{"compound": "TiO₂-ended tetragonal SrTiO₃(001) after HBr adsorption at 7.4 per nm² on the bare surface", "system": "1.21 nm² cell", "method": "r²SCAN+rVV10", "remark": "a rebuilt layer, which a real surface needn't reach", "mean H-O bond length (added H bonded to 1 O) [Å]": 0.975}